Q: What does r²SCAN give for CsCl-type TiOs (species: O2)?
A: The energy release (−ΔE) on reactive uptake of O$_{2}$ is 8.41 eV per molecule and the gravimetric O$_{2}$ uptake in the first step is 11.8 %.